According to hybrid DFT (HSE06), a neutral H interstitial defect in Al1 In1 O3 (space group #146) (40-atom cell, chemical potentials of the pure elements) (remark: doubtful: it includes the strain energy of another functional's geometry) has a defect formation enthalpy ΔHf of 1.70 eV. At the DFT (r2SCAN) level, O6 Sr1 Te1 Zr1 (space group #149) shows a unit-cell parameter a of 5.413 Å and a cell parameter along the c axis of 5.275 Å. At the HSE12s level, Ag2 In1 Sr2(010) (space group #15) (d_slab = 9.1 Å) shows a work function Φ of 2.94 eV. According to hybrid DFT (HSE06), IrCo2Ni (space group P4/mmm) has a bulk modulus B0 of 186 GPa.